Simulation summary

Q: What does PBEsol give for Co2Ge (dicobalt germanide) (P4/nmm)?
A: The net moment is 0.61 μB/atom.